RPBE//r²SCAN+rVV10 run on β-Si3N4(0001) (NH2: 6.0 nm⁻², NH: 6.0 nm⁻²), etch step (*N)2(*NH)SiBr + HF(g) → (*N)2SiBrF···*NH2 (HF adding across the Si-N back bond (to *NH)), 1.50 nm² surface cell (remark: not checked against measurements) finished: reactant adsorption energy (negative if bound) = -0.47 eV
HSE06 ΔSCF on r²SCAN geometries run on monoclinic hafnium dioxide in P2_1/c, #14, Ti–Sc defect pair (Ti_Hf–Sc_Hf), charge -1, atom: Ti with 7 O at 1.83 to 2.34 Å, part of the defect (remark: such values missed their lab check, which had only other elements) finished: Ti 2p core-level binding energy shift relative to substitutional Ti on the Hf site in charge state 0 = -0.32 eV
r²SCAN on HSE06 geometries run on rutile titania in P4_2/mnm, #136, Cr substitutional on Ti, charge +1, spin 1/2, about C1 symmetry, nucleus: Cr with 6 O at 1.62 to 2.25 Å, part of the defect and with the most spin (remark: transition-metal guests' couplings missed their lab check; the orbital term is left out, and may be large; in a test radical the isotropic part was over 25% off the all-electron value) finished: anisotropic hyperfine constant b of ⁵³Cr (A∥ = a + 2b) = 25.0 MHz
r²SCAN+rVV10 run on 7.5 I/nm² adsorbed on the initially bare 4H-SiC (11-20) surface, 1.07 nm² surface cell finished: mean Bader charge before modification of surface Si bonded to 1 I of the added atoms = 2.75 e, mean net atomic charge (Bader) after modification, surface Si with 1 added I neighbors = 2.66 e, initial mean bond distance to back-bonded C neighbors, intact bonds, for surface Si that takes up 1 added I = 1.792 Å, average backbond length to C after the modification for surface Si bound to 1 of the added I (intact backbonds only) = 1.845 Å
RPBE//rev-vdW-DF2 run on CH3C(CH)OH(a) → CH3C(CH)O(a) + H(a) on RuAl(110)-Al/Ru finished: activation energy from the adsorbed reactant = 0.62 eV
HSE run on HfZrO4 in Pc, Ga on Hf's site next to Ta on Hf's site, polar orthorhombic phase, Hf and Zr in alternate (001) planes, charge +1, spin 1/2, about C1 symmetry, nucleus: O with 1 Ga at 2.02 Å, 1 Zr at 2.35 Å and 1 Hf at 2.37 Å, with the most spin (remark: a lower, rearranged state exists) finished: ¹⁷O HFC principal value A_ii (lowest in magnitude) = 72.3 MHz, intermediate-magnitude principal value of the ¹⁷O hyperfine tensor = 73.5 MHz, ¹⁷O HFC principal value A_ii (greatest in magnitude) = -293 MHz, core-polarization contribution to the ¹⁷O isotropic hyperfine coupling constant = 105 MHz
rev-vdW-DF2 run on single Ag adatom on clean InP(110) (remark: the same calculation in r2SCAN+rVV10 missed its lab check on barriers) finished: activation energy for adatom hopping along the easiest direction = 0.184 eV, activation energy for adatom hopping in the second easiest direction = 0.799 eV
transition-state theory on PBEsol with r²SCAN+rVV10's prefactor run on isolated Mg adatom on W(100) (remark: the same calculation in r2SCAN+rVV10 missed its lab check on barriers) finished: surface-diffusion hop rate per path, second-lowest-barrier direction, 25 °C = 7.6 s⁻¹, surface-diffusion hop rate per path, second-lowest-barrier direction, 100 °C = 1900 s⁻¹, surface-diffusion hop rate per path, second-lowest-barrier direction, 250 °C = 1.1e+06 s⁻¹, surface-diffusion hop rate per path, second-lowest-barrier direction, 400 °C = 3.6e+07 s⁻¹
r²SCAN+rVV10 run on (110)-oriented rutile SnO2 with a bare surface, ligand transfer O* + PF5 → O-PF4* + F*, which hands F to a top Sn atom (originally bonded to 5 O), 1.29 nm² surface cell (remark: sensitive to the slab's thickness; the saddle may be that of another motion) finished: QTAIM charge of the reacting Sn atom in the transition state = 2.65 e, QTAIM charge of the reacting O atom in the transition state = -1.43 e, QTAIM charge of the reacting P atom in the transition state = 3.99 e, QTAIM charge of the reacting F atom in the transition state = -0.74 e
r²SCAN ΔSCF on r²SCAN+rVV10 geometries run on hydroxylated β-Ga2O3(010) (5.8 terminal OH/nm², 5.8 bridging OH/nm²), surface Ga atom (bonded to 3 O, and to 2 F of the adsorbate; 1.5 Å below the adsorbate-free surface's top heavy atom) beside reacted MoF6 (split into F5MoO (with O from the slab, on Ga) and F (on Ga)), coverage = 0.73/nm2 (remark: its lab check passed, but had no case like this; other products may be lower) finished: ΔE_B(Ga 2p3/2) relative to the substrate line = 0.41 eV, initial-state component of the Ga 2p3/2 binding energy shift with respect to the substrate line = 0.12 eV, core-hole screening contribution to the Ga 2p3/2 BE shift relative to the substrate signal = 0.29 eV
r²SCAN+rVV10 run on shorted Hf0.5Zr0.5O2-based FeCAP (Pca21 phase, (111) orientation) with Pt(111) electrodes, 10 cation planes in the ordered alloy film, lattice mismatch taken up by straining the fcc platinum, sharp-interface monodomain model, polarization relative to the cubic fluorite parent (remark: this method missed its lab check; an electrode reconstructed; includes any change in the interface's bonding) finished: change in electron barrier height on polarisation reversal (pointing away from the electrode minus towards it) = 0.03 eV, effective screening length of the metal–ferroelectric interface = 0.004 Å
PBEsol on r²SCAN geometries run on Nb4N3 in I4/mmm, #139, vacancy-mediated Mn diffusion, substituting for Nb, as a complex with a vacant Nb site (remark: not checked against measurements) finished: solute–vacancy binding energy (positive = attractive) = 0.08 eV
LAK on r²SCAN geometries run on AlAs (F-43m) at a substitutional Be doping level of 3.4×10²⁰ cm⁻³ (Al-site dopant fraction x = 1.56%), periodic charge-neutral doping, pristine r2SCAN lattice constants, SOC not included (remark: not checked against measurements) finished: valence band maximum relative to the Fermi level = 0.091 eV, depth of E_F below the CB edge = 2.236 eV
RPBE//r²SCAN+rVV10 run on α-AlF3(11-20) surface, reaction Al(PMe3)2* + 3 F* → Al vacancy + AlF3(PMe3)2(g) at a top Al atom (originally bonded to 5 F), 1.39 nm² surface cell (remark: not checked against measurements; a state may be metastable) finished: etch product desorption energy = -0.39 eV
HSE run on wurtzite gallium(III) nitride, vacancy–Mg defect pair (V_Ga–Mg_Ga), net spin moment: 3 μB for charge -1, 2 μB for charge -2 (remark: the spin is unsure; the pair isn't bound at some charges; such barriers missed their lab check, and real ones can be far lower) finished: activation barrier for capture of an electron at charge -1, Marcus model = 0.54 eV
RPBE//r²SCAN+rVV10 run on bare Cu(111), reaction AlMe2(OiPr) → AlMe(OiPr)* + Me* (dissociative adsorption), 0.88 nm² cell (remark: r2SCAN+rVV10 missed its lab check on barriers) finished: ΔE‡ (from the adsorbed state) = 0.48 eV, E_TS − E(separated reactants) = 0.83 eV, reverse barrier height E_b,rev = 0.23 eV, energetic span δE, max(E_j − E_i) with state j after state i = 0.83 eV
TASK run on V_O with 2 added H near the a-Al2O3/a-SiO2 interface, within non-crystalline SiO2, 0.5 Å from interface no. 1 (remark: one site in one model; the same calculation in HSE06 missed its lab check) finished: thermodynamic transition level ε(0/-2) relative to the valence band maximum of amorphous Al2O3 = 4.53 eV
r²SCAN run on silicon dangling bond back-bonded to three N atoms with an F atom added, near the interface of Si3N4 on the polar faces of GaN, 1.0 Å into amorphous Si3N4 from interface 2 (N face, (000-1), of GaN) (remark: one site in one model; the site was built around H, so may be tight; a lower structure may be missing; not checked against measurements) finished: E_bind of F (isolated-atom reference, positive = stable against loss of the atom), same charge 0 with and without the atom = 6.78 eV, F removal energy referenced to the free atom at E_F = (E_c + E_v)/2 of GaN (positive if bound) = 5.59 eV, fluorine binding energy referenced to the isolated atom in the n-type limit (Fermi energy at the CBM of GaN, positive if favorable) = 6.77 eV
r²SCAN run on CaO in Fm-3m, in tension along [111], other stresses relaxed (remark: past the first instability in r2SCAN) finished: length of the most stretched Ca–O bond at 20% tensile strain = 2.538 Å, length of the most stretched Ca–O bond at 22.5% tensile strain = 2.563 Å, length of the most stretched Ca–O bond at 25% tensile strain = 2.589 Å, length of the most stretched Ca–O bond at 27.5% tensile strain = 2.617 Å, length of the most stretched Ca–O bond at 30% tensile strain = 2.646 Å, length of the most stretched Ca–O bond at 32.5% tensile strain = 2.675 Å
rev-vdW-DF2 run on the reaction Ir(EtCp)(chd)* → Ir(cyclo[CH2CHCHCHCHCH])(EtCp)* + H* on Ir(211) precovered with 1.6 (EtCp) per nm², 1.82 nm² cell, chd: 1,3-cyclohexadiene (remark: this method missed its lab check on clean surfaces' barriers; an adsorbate's ring lies on the surface, and has nearly left its metal) finished: activation energy from the adsorbed reactant = 0.39 eV
HSE06 on r²SCAN geometries run on a-GaZnO (Ga:Zn = 5:1), O atom (of a hydroxyl; neighbours Ga at 1.96 Å (which has 5 O), Ga at 1.97 Å (5 O); H at 1.005 Å; 1.01 Å from the defect) at interstitial H (charge +1; as a hydroxyl; nearest metals Ga at 2.3 Å, Ga at 2.4 Å, Ga at 2.5 Å, Ga at 2.6 Å and Ga at 3.4 Å) (remark: such values missed their lab check; a learned potential made the glass; includes a lasting rearrangement of the glass) finished: ¹⁷O quadrupolar coupling constant C_Q = 7.44 MHz, η (EFG) = 0.12
r²SCAN run on InAlP2 (P-4m2) with Sn on 6.25% of the In sites (6.8×10²⁰ cm⁻³), ordered alloy, periodic array of neutral dopants, at the undoped r2SCAN lattice, no spin-orbit coupling (remark: not checked against measurements; its carriers are neither clearly free nor bound) finished: total moment μ_tot per dopant = 0.44 μB, local magnetic moment of Sn = 0.06 μB, magnetization on the sites adjacent to Sn = 0.12 μB
r²SCAN run on a-InGaO (In:Ga = 1:1), O atom (bonded to 2 In and 2 Ga; to 3 In and 1 Ga without the defect; 2.70 Å from the defect) at interstitial H (charge -1; as H on metal; nearest metals In at 1.8 Å, In at 2.1 Å, Ga at 2.7 Å, In at 3.2 Å and Ga at 3.4 Å) (remark: not checked against measurements; a learned potential made the glass; usually not the lowest form at this charge; includes a lasting rearrangement of the glass; without the cell's charged background, about 0.2 eV higher per unit of positive charge; with the core hole its sign may differ) finished: O 1s BE shift (initial state only) vs. mean O BE of the defect-free film = -0.33 eV, initial-state O 1s core-level shift (CLS) from the same atom's binding energy in the pristine structure = -0.24 eV
HSE run on cristobalite-like germanium diselenide in I-42d, #122, Co substitutional on Ge (remark: a further charge may be stable; this method missed its lab check) finished: highest stable charge q = 0.00 e, lowest stable charge state q = -2 e
rev-vdW-DF2//r²SCAN+rVV10 run on H-terminated Ge(110) (one H per surface Ge atom), etch step (*Ge)(*GeH)2GeH + H2(g) → (*GeH)2GeH2 + *GeH (H2 breaking the Ge-Ge back bond), 1.36 nm² surface cell (remark: not checked against measurements) finished: reactant adsorption energy (negative if bound) = -0.04 eV, E(product) − E(separated reactants) = 0.61 eV
RPBE//rev-vdW-DF2 run on splitting of surface-bound C2H6 into 2 surface-bound CH3 fragments on aluminum-terminated Ni2Al3(10-11) (remark: not checked against measurements) finished: reaction energy with each species adsorbed separately = -0.70 eV
r²SCAN run on hafnium mononitride in Fm-3m, #225, under [111] uniaxial tensile stress (remark: past the first instability in r2SCAN) finished: volumetric strain at a tensile strain of 35% = 24.1 %, volumetric strain at a tensile strain of 37.5% = 26.6 %, volumetric strain at a tensile strain of 40% = 29.2 %, volumetric strain at a tensile strain of 42.5% = 31.3 %, volumetric strain at a tensile strain of 45% = 33.7 %, volumetric strain at a tensile strain of 47.5% = 35.5 %
HSE06 ΔSCF on r²SCAN+rVV10 geometries run on Si(100)-(2×1), with one OH and one H on each dimer, and every OH on the same side of the row, Cl atom (in Cl2S, which has no bond to the surface; bonded to S; one of 2 alike) of reacted SOCl2 (split into Cl2S (with no bond to the surface) and O (on Si)), coverage 0.85 per nm² (remark: its lab check passed, but had no case like this; the surface is metastable, as it has a lower form; other products may be lower; less sure, as electrons probably drifted into a level that the hole pulls down) finished: binding energy E_b of the chlorine 2p3/2 level with respect to the vacuum level of the surface without adsorbates (calibrated to one measured line) = 204.78 eV
r²SCAN+rVV10//rev-vdW-DF2 run on reaction Rh(C2H4)2(Cp)* → Rh(C2H4)2* + (Cp)* on Rh(111) precovered with 5.1 H per nm², surface cell area 1.57 nm² (remark: the same calculation in rev-vdW-DF2 missed its lab check on clean surfaces' barriers; the path may rise further; only an estimate, as no saddle converged; the slab's lower magnetic state isn't used) finished: activation energy from the adsorbed reactant = 0.73 eV
rev-vdW-DF2 run on Ta(cyclo[CCHCHCHCH])Cp adsorbed on N-terminated ε-TaN(10-11) (remark: an adsorbate's ring lies on the surface, and has nearly left its metal) finished: d_min(Ta–N), adsorbate Ta to surface N = 2.05 Å, d_min(Ta_ads-Ta_surf) = 2.85 Å, d_min(C–Ta), adsorbate C to surface Ta = 2.29 Å, d_min(H–Ta), adsorbate H to surface Ta = 2.20 Å, longest Ta–C bond in the adsorbed species = 2.43 Å, length of the longest C-C bond within the adsorbed species = 1.53 Å
rev-vdW-DF2//r²SCAN+rVV10 run on (-111) HfF4 surface, reaction Hf(NMe2)2* + 2 F* → Hf vacancy + HfF2(NMe2)2(g) at a top Hf atom (originally bonded to 6 F), 1.78 nm² surface cell (remark: not checked against measurements; a state may be metastable) finished: etch product desorption energy = 2.87 eV
DD-PBE0 on HSE06 geometries run on alpha-quartz silicon dioxide in P3_221, #154, Cu–Sn defect pair (Cu_i–Sn_Si), charge 0, spin 1/2, about C1 symmetry, nucleus: Sn with 4 O at 1.96 to 2.11 Å, part of the defect and with the most spin (remark: this charge is never the stable one; the isotropic part lacks core polarization) finished: isotropic component of the tin-119 hyperfine tensor = -15796 MHz, anisotropic part (A∥ − a)/2 of the ¹¹⁹Sn hyperfine interaction = -232 MHz